Relaxed structures from a DFT study of CH3C(CH3)CH3 adsorbed on Si-terminated tetragonal WSi2(112) precovered with 14.5 Si per nm²

They can include metastable forms and reference structures, such as a clean host or a free molecule. Learned potentials proposed many of the starting structures, and made any amorphous part.

A slab (C4H9Si78W24), relaxed in rev-vdW-DF2 with the first 48 atoms held:
115
Lattice="12.8777 0 0 -3.2607 9.6582 0 0 0 27.5" pbc="T T F"
Si 3.079 3.092 6
Si 9.518 3.092 6
Si -0.154 6.311 6
Si 6.285 6.311 6
Si 3.051 9.531 6
Si 9.49 9.531 6
Si 5.51 2.3 6.67
Si 11.949 2.3 6.67
Si 2.276 5.519 6.67
Si 8.715 5.519 6.67
Si -0.957 8.739 6.67
Si 5.482 8.739 6.67
W 1.479 1.485 7.322
W 7.918 1.485 7.322
W 4.685 4.705 7.322
W 11.124 4.705 7.322
W 1.451 7.924 7.322
W 7.89 7.924 7.322
Si 3.887 0.671 7.973
Si 10.326 0.671 7.973
Si 0.654 3.89 7.973
Si 7.093 3.89 7.973
Si 3.86 7.109 7.973
Si 10.299 7.109 7.973
Si 3.085 3.098 8.643
Si 9.524 3.098 8.643
Si -0.148 6.317 8.643
Si 6.29 6.317 8.643
Si 3.057 9.537 8.643
Si 9.496 9.537 8.643
W 5.493 2.283 9.294
W 11.932 2.283 9.294
W 2.26 5.503 9.294
W 8.699 5.503 9.294
W -0.973 8.722 9.294
W 5.465 8.722 9.294
Si 1.462 1.468 9.946
Si 7.901 1.468 9.946
Si 4.668 4.688 9.946
Si 11.107 4.688 9.946
Si 1.435 7.907 9.946
Si 7.874 7.907 9.946
Si 3.893 0.676 10.616
Si 10.332 0.676 10.616
Si 0.66 3.896 10.616
Si 7.099 3.896 10.616
Si 3.866 7.115 10.616
Si 10.304 7.115 10.616
W 9.49 9.529 11.23
W 3.082 3.095 11.323
W 9.513 3.081 11.257
W -0.156 6.324 11.274
W 6.281 6.321 11.335
W 3.044 9.515 11.314
Si 5.513 2.263 11.9
Si 11.925 2.275 11.911
Si 2.256 5.504 11.916
Si 8.721 5.506 11.889
Si 5.471 8.714 11.923
Si -1.028 8.75 11.928
Si 1.441 1.458 12.609
Si 4.692 4.716 12.63
Si 11.103 4.673 12.643
Si 7.962 7.995 12.573
Si 7.923 1.463 12.697
Si 1.421 7.931 12.695
W 10.371 0.701 13.228
W 0.646 3.901 13.175
W 7.145 3.882 13.19
W 10.334 7.093 13.24
W 3.873 0.728 13.255
W 3.833 7.121 13.342
Si -0.192 6.234 13.827
Si 9.573 3.118 13.85
Si 6.348 6.237 13.946
Si 2.979 3.127 13.974
Si 3.01 9.528 13.964
Si -0.485 1.832 14.465
Si 5.418 2.622 14.489
Si 8.752 5.51 14.478
Si 2.117 5.634 14.54
Si -0.756 8.542 14.505
Si 5.385 9.065 14.484
Si 8.883 8.775 14.758
Si 2.69 1.296 15.58
Si -0.399 4.169 15.666
Si 4.833 6.011 15.743
Si 9.698 1.48 15.806
Si 7.791 3.315 15.797
Si -2.004 6.093 15.817
Si 4.917 0.478 15.992
Si 7.239 7.273 16.022
Si 3.465 7.899 16.088
Si 3.769 3.889 16.242
Si 0.547 0.473 16.339
Si 1.625 4.996 16.767
Si -0.781 8.019 16.81
Si 11.778 2.212 16.935
Si 5.69 2.55 16.941
Si 8.68 5.419 16.898
Si 5.56 8.957 16.868
Si 1.522 7.278 17.401
H 2.82 9.596 18.995
H 4.065 7.35 19.11
H 4.316 -0.001 19.246
C 1.888 7.624 19.27
H 3.171 5.851 19.483
C 1.98 9.132 19.537
C 3.205 6.938 19.662
H -0.236 7.494 19.826
H 0.63 5.936 19.906
C 0.728 7.02 20.075
H 2.141 9.311 20.615
H 3.396 7.094 20.739
H 0.906 7.177 21.154

A slab (C4H9Si78W24), relaxed in rev-vdW-DF2 with the first 48 atoms held:
115
Lattice="12.8777 0 0 -3.2607 9.6582 0 0 0 27.5" pbc="T T F"
Si 3.079 3.092 6
Si 9.518 3.092 6
Si -0.154 6.311 6
Si 6.285 6.311 6
Si 3.051 9.531 6
Si 9.49 9.531 6
Si 5.51 2.3 6.67
Si 11.949 2.3 6.67
Si 2.276 5.519 6.67
Si 8.715 5.519 6.67
Si -0.957 8.739 6.67
Si 5.482 8.739 6.67
W 1.479 1.485 7.322
W 7.918 1.485 7.322
W 4.685 4.705 7.322
W 11.124 4.705 7.322
W 1.451 7.924 7.322
W 7.89 7.924 7.322
Si 3.887 0.671 7.973
Si 10.326 0.671 7.973
Si 0.654 3.89 7.973
Si 7.093 3.89 7.973
Si 3.86 7.109 7.973
Si 10.299 7.109 7.973
Si 3.085 3.098 8.643
Si 9.524 3.098 8.643
Si -0.148 6.317 8.643
Si 6.29 6.317 8.643
Si 3.057 9.537 8.643
Si 9.496 9.537 8.643
W 5.493 2.283 9.294
W 11.932 2.283 9.294
W 2.26 5.503 9.294
W 8.699 5.503 9.294
W -0.973 8.722 9.294
W 5.465 8.722 9.294
Si 1.462 1.468 9.946
Si 7.901 1.468 9.946
Si 4.668 4.688 9.946
Si 11.107 4.688 9.946
Si 1.435 7.907 9.946
Si 7.874 7.907 9.946
Si 3.893 0.676 10.616
Si 10.332 0.676 10.616
Si 0.66 3.896 10.616
Si 7.099 3.896 10.616
Si 3.866 7.115 10.616
Si 10.304 7.115 10.616
W 3.043 9.527 11.248
W 9.484 9.533 11.236
W 3.081 3.089 11.34
W 9.521 3.08 11.265
W -0.156 6.324 11.265
W 6.293 6.318 11.32
Si 5.491 2.263 11.919
Si 11.926 2.267 11.923
Si 2.278 5.503 11.919
Si 8.719 5.514 11.89
Si -1.026 8.756 11.939
Si 5.451 8.718 11.965
Si 1.463 1.461 12.629
Si 11.118 4.689 12.632
Si 1.467 7.976 12.631
Si 7.94 7.99 12.559
Si 7.911 1.447 12.652
Si 4.685 4.684 12.684
W 0.657 3.92 13.194
W 7.15 3.861 13.203
W 3.853 7.147 13.215
W 10.336 7.1 13.227
W 3.886 0.706 13.255
W 10.341 0.673 13.267
Si 9.567 3.169 13.806
Si -0.191 6.262 13.794
Si 6.289 6.162 13.92
Si 2.956 3.11 14.072
Si -0.462 1.836 14.434
Si 2.779 9.286 14.421
Si 5.724 2.137 14.46
Si 8.671 5.614 14.486
Si 2.103 5.825 14.548
Si -0.725 8.563 14.533
Si 5.214 9.148 14.59
Si 8.831 8.772 14.75
Si 4.686 6.512 15.642
Si 2.841 1.201 15.68
Si 9.834 1.683 15.661
Si -0.349 4.147 15.665
Si 7.838 3.359 15.768
Si 10.831 6.004 15.757
Si 3.891 4.253 16.042
Si 7.306 7.147 16.004
Si 0.555 0.513 16.231
Si 5.649 2.794 16.747
Si 1.672 4.914 16.805
Si 1.139 7.169 16.844
Si -1.116 7.976 16.833
Si 2.703 8.859 16.778
Si 8.716 5.353 16.921
Si 11.833 2.214 16.981
Si 5.17 8.499 16.964
Si 4.49 0.9 17.47
H 2.026 1.979 18.94
H 3.363 3.148 19.112
C 3.979 1.049 19.336
H -0.823 9.145 19.433
C 2.962 2.191 19.482
H 5.71 2.343 19.765
H 0.818 8.561 19.798
C 0.13 9.414 19.911
H 6.033 0.606 19.995
C 5.268 1.392 20.102
H 2.706 2.326 20.548
H -0.059 9.551 20.991
H 5.038 1.49 21.177

A slab (C4H9Si78W24), relaxed in rev-vdW-DF2 with the first 48 atoms held:
115
Lattice="12.8777 0 0 -3.2607 9.6582 0 0 0 27.5" pbc="T T F"
Si 3.079 3.092 6
Si 9.518 3.092 6
Si -0.154 6.311 6
Si 6.285 6.311 6
Si 3.051 9.531 6
Si 9.49 9.531 6
Si 5.51 2.3 6.67
Si 11.949 2.3 6.67
Si 2.276 5.519 6.67
Si 8.715 5.519 6.67
Si -0.957 8.739 6.67
Si 5.482 8.739 6.67
W 1.479 1.485 7.322
W 7.918 1.485 7.322
W 4.685 4.705 7.322
W 11.124 4.705 7.322
W 1.451 7.924 7.322
W 7.89 7.924 7.322
Si 3.887 0.671 7.973
Si 10.326 0.671 7.973
Si 0.654 3.89 7.973
Si 7.093 3.89 7.973
Si 3.86 7.109 7.973
Si 10.299 7.109 7.973
Si 3.085 3.098 8.643
Si 9.524 3.098 8.643
Si -0.148 6.317 8.643
Si 6.29 6.317 8.643
Si 3.057 9.537 8.643
Si 9.496 9.537 8.643
W 5.493 2.283 9.294
W 11.932 2.283 9.294
W 2.26 5.503 9.294
W 8.699 5.503 9.294
W -0.973 8.722 9.294
W 5.465 8.722 9.294
Si 1.462 1.468 9.946
Si 7.901 1.468 9.946
Si 4.668 4.688 9.946
Si 11.107 4.688 9.946
Si 1.435 7.907 9.946
Si 7.874 7.907 9.946
Si 3.893 0.676 10.616
Si 10.332 0.676 10.616
Si 0.66 3.896 10.616
Si 7.099 3.896 10.616
Si 3.866 7.115 10.616
Si 10.304 7.115 10.616
W 3.081 3.093 11.335
W 9.512 3.086 11.265
W -0.157 6.317 11.275
W 6.28 6.314 11.338
W 3.048 9.511 11.309
W 9.492 9.54 11.28
Si 5.513 2.255 11.897
Si 11.893 2.324 11.867
Si 2.259 5.497 11.918
Si 8.711 5.506 11.894
Si -1.019 8.726 11.942
Si 5.472 8.71 11.919
Si 1.514 1.433 12.549
Si 4.696 4.705 12.627
Si 7.947 7.979 12.568
Si 7.928 1.459 12.687
Si 11.095 4.69 12.653
Si 1.427 7.929 12.679
W 10.36 0.686 13.244
W 0.638 3.924 13.21
W 7.139 3.864 13.193
W 3.885 0.7 13.264
W 3.834 7.108 13.319
W 10.311 7.087 13.251
Si -0.2 6.262 13.81
Si 9.569 3.112 13.858
Si 6.331 6.21 13.949
Si 3.022 9.513 13.934
Si 2.966 3.07 13.985
Si -0.316 1.673 14.154
Si 5.433 2.571 14.491
Si 8.747 5.478 14.491
Si -0.796 8.531 14.548
Si 5.381 9.029 14.486
Si 2.067 5.707 14.584
Si 8.756 8.632 14.813
Si 2.698 1.245 15.614
Si -0.484 4.072 15.622
Si 4.758 6 15.708
Si 9.608 1.456 15.819
Si 7.757 3.283 15.799
Si -2.024 6.07 15.845
Si 4.936 0.436 15.989
Si 0.459 0.511 16.133
Si 7.154 7.201 16.079
Si 3.406 7.924 16.053
Si 3.801 3.838 16.181
Si 11.701 2.139 16.841
Si 1.578 4.706 16.805
Si 1.307 6.994 16.757
Si 8.634 5.381 16.901
Si -0.872 8.024 16.911
Si 5.495 8.934 16.879
Si 5.687 2.506 16.957
C 11.75 2.345 18.778
H 1.011 2.867 18.844
H 10.227 3.931 18.823
H -0.978 4.54 18.756
H 11.14 0.258 19.107
H 0.683 1.13 19.07
H 9.784 1.414 19.097
C 11.256 3.744 19.167
C 0.306 2.142 19.286
C 10.836 1.277 19.394
H 11.264 3.846 20.267
H 0.33 2.286 20.381
H 10.885 1.342 20.496

A slab (C4H9Si78W24), relaxed in rev-vdW-DF2 with the first 48 atoms held:
115
Lattice="12.8777 0 0 -3.2607 9.6582 0 0 0 27.5" pbc="T T F"
Si 3.079 3.092 6
Si 9.518 3.092 6
Si -0.154 6.311 6
Si 6.285 6.311 6
Si 3.051 9.531 6
Si 9.49 9.531 6
Si 5.51 2.3 6.67
Si 11.949 2.3 6.67
Si 2.276 5.519 6.67
Si 8.715 5.519 6.67
Si -0.957 8.739 6.67
Si 5.482 8.739 6.67
W 1.479 1.485 7.322
W 7.918 1.485 7.322
W 4.685 4.705 7.322
W 11.124 4.705 7.322
W 1.451 7.924 7.322
W 7.89 7.924 7.322
Si 3.887 0.671 7.973
Si 10.326 0.671 7.973
Si 0.654 3.89 7.973
Si 7.093 3.89 7.973
Si 3.86 7.109 7.973
Si 10.299 7.109 7.973
Si 3.085 3.098 8.643
Si 9.524 3.098 8.643
Si -0.148 6.317 8.643
Si 6.29 6.317 8.643
Si 3.057 9.537 8.643
Si 9.496 9.537 8.643
W 5.493 2.283 9.294
W 11.932 2.283 9.294
W 2.26 5.503 9.294
W 8.699 5.503 9.294
W -0.973 8.722 9.294
W 5.465 8.722 9.294
Si 1.462 1.468 9.946
Si 7.901 1.468 9.946
Si 4.668 4.688 9.946
Si 11.107 4.688 9.946
Si 1.435 7.907 9.946
Si 7.874 7.907 9.946
Si 3.893 0.676 10.616
Si 10.332 0.676 10.616
Si 0.66 3.896 10.616
Si 7.099 3.896 10.616
Si 3.866 7.115 10.616
Si 10.304 7.115 10.616
W 3.043 9.527 11.247
W 9.484 9.533 11.237
W 3.081 3.089 11.34
W 9.521 3.08 11.265
W -0.156 6.324 11.266
W 6.292 6.318 11.32
Si 5.491 2.262 11.919
Si 11.925 2.267 11.923
Si 2.278 5.502 11.918
Si 8.719 5.514 11.89
Si -1.027 8.756 11.939
Si 5.451 8.718 11.965
Si 1.463 1.461 12.629
Si 11.117 4.689 12.632
Si 1.467 7.976 12.631
Si 7.939 7.99 12.559
Si 7.911 1.447 12.652
Si 4.685 4.684 12.685
W 0.657 3.92 13.194
W 7.15 3.861 13.203
W 3.853 7.147 13.215
W 10.336 7.101 13.228
W 3.886 0.706 13.255
W 10.34 0.674 13.267
Si 9.566 3.17 13.806
Si -0.191 6.261 13.794
Si 6.289 6.162 13.92
Si 2.955 3.11 14.072
Si -0.463 1.838 14.434
Si 2.778 9.286 14.423
Si 5.723 2.137 14.46
Si 8.672 5.613 14.486
Si 2.105 5.822 14.547
Si -0.722 8.56 14.533
Si 5.213 9.148 14.589
Si 8.831 8.773 14.75
Si 4.686 6.512 15.642
Si 2.838 1.198 15.679
Si 9.832 1.683 15.661
Si -0.352 4.149 15.665
Si 7.835 3.359 15.768
Si 10.83 6.009 15.758
Si 3.889 4.254 16.044
Si 7.304 7.149 16.003
Si 0.551 0.515 16.231
Si 5.644 2.793 16.747
Si 1.669 4.917 16.805
Si 1.138 7.171 16.842
Si -1.117 7.982 16.837
Si 2.7 8.864 16.781
Si 8.714 5.354 16.92
Si 11.83 2.216 16.981
Si 5.166 8.499 16.963
Si 4.483 0.901 17.473
H 1.917 1.769 18.928
H 3.133 3.068 19.058
C 3.954 1.047 19.336
C 2.83 2.087 19.457
H -0.686 9 19.461
H 5.536 2.52 19.757
H 1.004 8.589 19.841
C 0.234 9.371 19.935
H 6.043 0.829 19.998
C 5.199 1.53 20.1
H 2.567 2.228 20.521
H 0.027 9.509 21.011
H 4.958 1.609 21.175

A slab (C4H9Si78W24), relaxed in rev-vdW-DF2 with the first 48 atoms held:
115
Lattice="12.8777 0 0 -3.2607 9.6582 0 0 0 27.5" pbc="T T F"
Si 3.079 3.092 6
Si 9.518 3.092 6
Si -0.154 6.311 6
Si 6.285 6.311 6
Si 3.051 9.531 6
Si 9.49 9.531 6
Si 5.51 2.3 6.67
Si 11.949 2.3 6.67
Si 2.276 5.519 6.67
Si 8.715 5.519 6.67
Si -0.957 8.739 6.67
Si 5.482 8.739 6.67
W 1.479 1.485 7.322
W 7.918 1.485 7.322
W 4.685 4.705 7.322
W 11.124 4.705 7.322
W 1.451 7.924 7.322
W 7.89 7.924 7.322
Si 3.887 0.671 7.973
Si 10.326 0.671 7.973
Si 0.654 3.89 7.973
Si 7.093 3.89 7.973
Si 3.86 7.109 7.973
Si 10.299 7.109 7.973
Si 3.085 3.098 8.643
Si 9.524 3.098 8.643
Si -0.148 6.317 8.643
Si 6.29 6.317 8.643
Si 3.057 9.537 8.643
Si 9.496 9.537 8.643
W 5.493 2.283 9.294
W 11.932 2.283 9.294
W 2.26 5.503 9.294
W 8.699 5.503 9.294
W -0.973 8.722 9.294
W 5.465 8.722 9.294
Si 1.462 1.468 9.946
Si 7.901 1.468 9.946
Si 4.668 4.688 9.946
Si 11.107 4.688 9.946
Si 1.435 7.907 9.946
Si 7.874 7.907 9.946
Si 3.893 0.676 10.616
Si 10.332 0.676 10.616
Si 0.66 3.896 10.616
Si 7.099 3.896 10.616
Si 3.866 7.115 10.616
Si 10.304 7.115 10.616
W 9.489 9.535 11.235
W 3.086 3.097 11.307
W 9.51 3.077 11.257
W -0.153 6.333 11.326
W 6.28 6.316 11.335
W 3.043 9.508 11.322
Si 5.505 2.256 11.892
Si 11.915 2.278 11.905
Si 2.256 5.509 11.919
Si 8.719 5.494 11.886
Si -1.018 8.739 11.932
Si 5.468 8.708 11.923
Si 1.443 1.483 12.567
Si 4.694 4.702 12.62
Si 11.102 4.673 12.648
Si 7.954 7.996 12.55
Si 7.925 1.46 12.685
Si 1.433 7.943 12.69
W 10.363 0.695 13.234
W 0.651 3.917 13.184
W 7.136 3.868 13.193
W 10.302 7.089 13.247
W 3.854 0.732 13.261
W 3.843 7.101 13.366
Si 9.569 3.117 13.843
Si 2.981 3.093 13.948
Si 6.337 6.238 13.93
Si -0.198 6.258 13.922
Si 2.991 9.496 13.961
Si -0.494 1.855 14.443
Si 5.428 2.574 14.487
Si 8.685 5.522 14.474
Si -1.154 8.846 14.476
Si 5.368 9.079 14.495
Si 2.214 5.507 14.555
Si 8.799 8.713 14.77
Si 2.71 1.373 15.663
Si -0.425 4.09 15.651
Si 9.697 1.46 15.788
Si 7.785 3.276 15.787
Si 4.901 5.944 15.771
Si 10.846 5.938 15.756
Si 4.885 0.387 15.97
Si 7.226 7.241 16.052
Si -0.207 7.467 16.108
Si 3.577 7.835 16.083
Si 0.479 0.558 16.206
Si 3.831 3.817 16.248
Si 1.683 4.81 16.782
Si 5.709 2.447 16.937
Si 8.668 5.386 16.9
Si 5.589 8.95 16.889
Si 11.721 2.212 16.998
Si 1.747 7.067 17.387
H 2.711 9.519 18.993
H 0.928 9.565 19.011
C 1.772 7.55 19.252
H 3.951 7.308 19.427
C 1.812 9.07 19.445
H -0.411 7.417 19.473
H 3.029 5.814 19.748
H 0.439 5.876 19.766
C 3.024 6.909 19.871
C 0.504 6.969 19.894
H 1.831 9.306 20.524
H 3.052 7.126 20.953
H 0.51 7.178 20.979

A slab (Si78W24), relaxed in rev-vdW-DF2 with the first 48 atoms held:
102
Lattice="12.8777 0 0 -3.2607 9.6582 0 0 0 27.5" pbc="T T F"
Si 3.079 3.092 6
Si 9.518 3.092 6
Si -0.154 6.311 6
Si 6.285 6.311 6
Si 3.051 9.531 6
Si 9.49 9.531 6
Si 5.51 2.3 6.67
Si 11.949 2.3 6.67
Si 2.276 5.519 6.67
Si 8.715 5.519 6.67
Si -0.957 8.739 6.67
Si 5.482 8.739 6.67
W 1.479 1.485 7.322
W 7.918 1.485 7.322
W 4.685 4.705 7.322
W 11.124 4.705 7.322
W 1.451 7.924 7.322
W 7.89 7.924 7.322
Si 3.887 0.671 7.973
Si 10.326 0.671 7.973
Si 0.654 3.89 7.973
Si 7.093 3.89 7.973
Si 3.86 7.109 7.973
Si 10.299 7.109 7.973
Si 3.085 3.098 8.643
Si 9.524 3.098 8.643
Si -0.148 6.317 8.643
Si 6.29 6.317 8.643
Si 3.057 9.537 8.643
Si 9.496 9.537 8.643
W 5.493 2.283 9.294
W 11.932 2.283 9.294
W 2.26 5.503 9.294
W 8.699 5.503 9.294
W -0.973 8.722 9.294
W 5.465 8.722 9.294
Si 1.462 1.468 9.946
Si 7.901 1.468 9.946
Si 4.668 4.688 9.946
Si 11.107 4.688 9.946
Si 1.435 7.907 9.946
Si 7.874 7.907 9.946
Si 3.893 0.676 10.616
Si 10.332 0.676 10.616
Si 0.66 3.896 10.616
Si 7.099 3.896 10.616
Si 3.866 7.115 10.616
Si 10.304 7.115 10.616
W 9.49 9.535 11.23
W 3.086 3.095 11.3
W 9.51 3.078 11.255
W -0.152 6.332 11.319
W 6.285 6.316 11.322
W 3.041 9.513 11.319
Si 5.502 2.256 11.9
Si 11.917 2.276 11.907
Si 2.263 5.505 11.914
Si 8.718 5.495 11.886
Si -1.016 8.741 11.945
Si 5.469 8.712 11.919
Si 1.447 1.491 12.573
Si 4.691 4.698 12.629
Si 7.953 7.997 12.55
Si 7.913 1.453 12.7
Si 11.1 4.668 12.653
Si 1.435 7.95 12.692
W 10.361 0.695 13.229
W 0.656 3.915 13.178
W 7.133 3.872 13.195
W 10.304 7.089 13.236
W 3.857 0.731 13.27
W 3.859 7.105 13.323
Si 9.562 3.112 13.845
Si 6.341 6.246 13.916
Si -0.195 6.254 13.889
Si 2.976 3.105 13.971
Si 2.965 9.498 14.005
Si -0.506 1.89 14.444
Si 5.418 2.575 14.499
Si 2.242 5.533 14.518
Si 8.696 5.519 14.469
Si -1.166 8.851 14.493
Si 5.362 9.066 14.485
Si 8.801 8.724 14.763
Si 2.717 1.377 15.681
Si -0.37 4.137 15.672
Si 4.875 5.977 15.74
Si 9.708 1.465 15.793
Si 7.786 3.284 15.796
Si 10.859 5.948 15.751
Si 7.226 7.247 16.038
Si 4.848 0.363 16.128
Si -0.149 7.453 16.072
Si 3.546 7.862 16.094
Si 0.479 0.578 16.182
Si 3.782 3.887 16.295
Si 1.69 5.098 16.786
Si 5.68 2.49 16.934
Si 8.676 5.404 16.89
Si 5.59 8.949 16.876
Si 11.745 2.24 16.985
Si 1.702 7.436 17.554
